DFT results

Fe₂AlO₄ [P4₁22] by r2SCAN+U → m*_DOS (electrons) 4.6 m₀, 300 K effective density of conduction-band states NC 2.5e+20 per cm³, energy separation to the next conduction band of the same spin 0.05 eV, energy separation to the opposite-spin conduction band minimum 2.00 eV, hole mass 4.6 m₀, mh* (DOS) 3.8 m₀
Na₄CuPt₃O₈ [C2/m] by r2SCAN → absolute local spin moment on Cu including SOC 0.61 μ_B